First-principles data

AgSe2Tl (space group R-3m), under biaxial strain of +1.2% in the (11-20) plane | PET-MAD-S 1.6 (machine-learned potential) (remark: without LO-TO splitting) | highest zone-center phonon: 125 cm-1
C4TaTi2W (space group R3m) | PBEsol | volume: 10 Å³/atom
Ba4Nb2O9 (space group P63/m) | r2SCAN+D3(BJ) (remark: without LO-TO splitting) | highest zone-center phonon: 800 cm-1
TaW2Ru2 (space group I4/mmm) | r2SCAN | calculated band gap: 0.0 eV
AlHfLiPt (space group F-43m) | LDA | hole mass (harmonic mean over directions): 0.814 m_e
BGa3P4 (space group P-4m2), +2.25% (001) biaxial strain, out-of-plane dimension fixed | rSCAN | energy relative to the unstrained cell: 12.44 meV/atom | mean in-plane stress, positive in tension: 4.666 GPa
MgOSrTe (space group P63mc) | vdW-DF2 | elastic constant C13: 26.97 GPa | elastic constant C33: 66.91 GPa | elastic constant C44: 24.05 GPa | Poisson's ratio (Hill average): 0.274 | longitudinal speed of sound in a polycrystal: 4.285 km/s | transverse speed of sound in a polycrystal: 2.393 km/s
CdAl4Sb4Te (space group R3m) | HSE06 | volume: 30 Å³/atom